DFT results

| Formula | Symmetry | Method | Result |
|---|---|---|---|
| KNaHfTe3 (potassium sodium hafnium telluride) | C2/m, No. 12 | r2SCAN+rVV10 | average partial charge on potassium by Bader partitioning 0.78 e; average partial charge on sodium by Bader partitioning 0.85 e; average partial charge on hafnium by Bader partitioning 1.91 e; average partial charge on tellurium by Bader partitioning -1.18 e |
| intermetallic MgAu7 | I4/mmm, No. 139 | r2SCAN | average partial charge on magnesium by Bader partitioning 1.66 e; average partial charge on gold by Bader partitioning -0.24 e |
| YbPtSi (ytterbium platinum silicide) | Pnma, No. 62 | r2SCAN | average partial charge on ytterbium by Bader partitioning 1.48 e; average partial charge on platinum by Bader partitioning -1.67 e; average partial charge on silicon by Bader partitioning 0.19 e |
| CsMnN2 (cesium manganese nitride) | Cmce, No. 64 | r2SCAN | average partial charge on cesium by Bader partitioning 0.82 e; average partial charge on manganese by Bader partitioning 1.51 e; average partial charge on nitrogen by Bader partitioning -1.16 e |
| intermetallic MgNi3Al2 | P4/mmm, No. 123 | r2SCAN | average partial charge on magnesium by Bader partitioning 1.56 e; average partial charge on nickel by Bader partitioning -1.78 e; average partial charge on aluminum by Bader partitioning 1.89 e |
| intermetallic Ni4Pt3 | R3, No. 146 | r2SCAN | average partial charge on nickel by Bader partitioning 0.31 e; average partial charge on platinum by Bader partitioning -0.41 e |
| intermetallic BaSr2Zn4 | Immm, No. 71 | r2SCAN | average partial charge on barium by Bader partitioning 1.15 e; average partial charge on strontium by Bader partitioning 1.23 e; average partial charge on zinc by Bader partitioning -0.90 e |
| YbOCl (ytterbium oxychloride) | R-3m, No. 166 | r2SCAN+rVV10 | average partial charge on ytterbium by Bader partitioning 2.11 e; average partial charge on oxygen by Bader partitioning -1.38 e; average partial charge on chlorine by Bader partitioning -0.73 e |
| BaSn4Sb2 (barium tin antimonide) | R-3m, No. 166 | r2SCAN+rVV10 | average partial charge on barium by Bader partitioning 1.29 e; average partial charge on tin by Bader partitioning 0.12 e; average partial charge on antimony by Bader partitioning -0.90 e |
| La4Pd3Sn | Pmm2 | r2SCAN | average partial charge on lanthanum by Bader partitioning 1.37 e; average partial charge on palladium by Bader partitioning -1.39 e; average partial charge on tin by Bader partitioning -1.32 e |
| Rb5AsS4Cl2 | Amm2, No. 38 | r2SCAN+rVV10 | average partial charge on rubidium by Bader partitioning 0.84 e; average partial charge on arsenic by Bader partitioning 1.24 e; average partial charge on sulfur by Bader partitioning -0.92 e; average partial charge on chlorine by Bader partitioning -0.86 e |
| MgAg7In2Sn2 | I4/mmm | r2SCAN | average partial charge on magnesium by Bader partitioning 1.58 e; average partial charge on silver by Bader partitioning -0.31 e; average partial charge on indium by Bader partitioning 0.22 e; average partial charge on tin by Bader partitioning 0.08 e |
| intermetallic MnNiPtZn | I-4m2, No. 119 | r2SCAN | average partial charge on manganese by Bader partitioning 0.87 e; average partial charge on nickel by Bader partitioning -0.11 e; average partial charge on platinum by Bader partitioning -1.14 e; average partial charge on zinc by Bader partitioning 0.38 e |
| KAu4In6 | P-6m2 | r2SCAN | average partial charge on potassium by Bader partitioning 0.77 e; average partial charge on gold by Bader partitioning -0.95 e; average partial charge on indium by Bader partitioning 0.50 e |
| Y10Al3Bi3 | P-62m | r2SCAN | average partial charge on yttrium by Bader partitioning 1.30 e; average partial charge on aluminum by Bader partitioning -2.26 e; average partial charge on bismuth by Bader partitioning -1.98 e |
| Ca2AlSi (calcium aluminum silicide) | Amm2, No. 38 | r2SCAN | average partial charge on calcium by Bader partitioning 1.35 e; average partial charge on aluminum by Bader partitioning -0.26 e; average partial charge on silicon by Bader partitioning -2.44 e |
| KYTeSe | R3m, No. 160 | r2SCAN+rVV10 | average partial charge on potassium by Bader partitioning 0.79 e; average partial charge on yttrium by Bader partitioning 1.93 e; average partial charge on tellurium by Bader partitioning -1.32 e; average partial charge on selenium by Bader partitioning -1.41 e |
| MgFeVMo3O14 | P2_1, No. 4 | r2SCAN+U | average partial charge on magnesium by Bader partitioning 1.78 e; average partial charge on iron by Bader partitioning 2.04 e; average partial charge on vanadium by Bader partitioning 2.29 e; average partial charge on molybdenum by Bader partitioning 2.82 e; average partial charge on oxygen by Bader partitioning -1.04 e |
| YCuHfS4 (yttrium copper hafnium sulfide) | Imma, No. 74 | r2SCAN | average partial charge on yttrium by Bader partitioning 2.00 e; average partial charge on copper by Bader partitioning 0.62 e; average partial charge on hafnium by Bader partitioning 2.23 e; average partial charge on sulfur by Bader partitioning -1.21 e |
| intermetallic Ca4Pd2Al3 | C2/m, No. 12 | r2SCAN | average partial charge on calcium by Bader partitioning 1.26 e; average partial charge on palladium by Bader partitioning -2.54 e; average partial charge on aluminum by Bader partitioning 0.01 e |
| Na2CuV2O4F6·2H2O | P21/c | r2SCAN+U | average partial charge on sodium by Bader partitioning 0.91 e; average partial charge on copper by Bader partitioning 1.36 e; average partial charge on vanadium by Bader partitioning 2.39 e; average partial charge on oxygen by Bader partitioning -1.00 e; average partial charge on hydrogen by Bader partitioning 0.64 e; average partial charge on fluorine by Bader partitioning -0.76 e |
| intermetallic Y12InGa6 | Im-3, No. 204 | r2SCAN | average partial charge on yttrium by Bader partitioning 1.26 e; average partial charge on indium by Bader partitioning -2.66 e; average partial charge on gallium by Bader partitioning -1.89 e |
| intermetallic Er2Al | Pnma, No. 62 | r2SCAN | average partial charge on erbium by Bader partitioning 1.02 e; average partial charge on aluminum by Bader partitioning -2.04 e |
| ZrCl4 (zirconium tetrachloride) | P2/c, No. 13 | r2SCAN+rVV10 | average partial charge on zirconium by Bader partitioning 2.41 e; average partial charge on chlorine by Bader partitioning -0.60 e |
| C8H4F4N2O4 | C2/c | r2SCAN+rVV10 | average partial charge on carbon by Bader partitioning 0.38 e; average partial charge on hydrogen by Bader partitioning 0.15 e; average partial charge on oxygen by Bader partitioning -0.48 e; average partial charge on nitrogen by Bader partitioning 0.48 e; average partial charge on fluorine by Bader partitioning -0.67 e |
| intermetallic Ti5W | P-62m, No. 189 | r2SCAN | average partial charge on titanium by Bader partitioning 0.60 e; average partial charge on tungsten by Bader partitioning -3.01 e |
| intermetallic Y2ScRu3 | Cmmm, No. 65 | r2SCAN | average partial charge on yttrium by Bader partitioning 1.48 e; average partial charge on scandium by Bader partitioning 1.50 e; average partial charge on ruthenium by Bader partitioning -1.49 e |
| CBr3F (tribromofluoromethane) | Pnma, No. 62 | r2SCAN+rVV10 | average partial charge on carbon by Bader partitioning 0.66 e; average partial charge on bromine by Bader partitioning 0.00 e; average partial charge on fluorine by Bader partitioning -0.68 e |
| CuV5O12 (copper vanadium oxide) | C2, No. 5 | r2SCAN+U | average partial charge on copper by Bader partitioning 1.08 e; average partial charge on vanadium by Bader partitioning 2.25 e; average partial charge on oxygen by Bader partitioning -1.03 e |
| CsNaLiBr3 (cesium sodium lithium bromide) | Cmcm, No. 63 | r2SCAN+rVV10 | average partial charge on cesium by Bader partitioning 0.84 e; average partial charge on sodium by Bader partitioning 0.87 e; average partial charge on lithium by Bader partitioning 0.89 e; average partial charge on bromine by Bader partitioning -0.87 e |
| LaCrZr2N4 (lanthanum chromium zirconium nitride) | Cmcm, No. 63 | r2SCAN | average partial charge on lanthanum by Bader partitioning 1.72 e; average partial charge on chromium by Bader partitioning 1.24 e; average partial charge on zirconium by Bader partitioning 2.08 e; average partial charge on nitrogen by Bader partitioning -1.78 e |
| Zr6MnAs2 (zirconium manganese arsenide) | P-62m, No. 189 | r2SCAN | average partial charge on zirconium by Bader partitioning 0.95 e; average partial charge on manganese by Bader partitioning -1.89 e; average partial charge on arsenic by Bader partitioning -1.89 e |